When an O atom (bonded to 1 In, 1 Ga and 2 Zn; 2.67 Å from the defect) at an O vacancy holding one H (charge +1; as H on metal; the missing O was bonded to 2 In, 1 Ga and 1 Zn; nearest metals Ga at 2.0 Å, In at 2.0 Å, In at 2.5 Å, Zn at 2.8 Å and Zn at 3.5 Å) in a-InGaZnO4 at a low density of 4.75 g/cm³ is calculated with r²SCAN (remark: such values missed their lab check; a learned potential made the glass; the sign means little, as η is near 1), the C_Q(¹⁷O) is 2.34 MHz and the EFG tensor asymmetry is 1.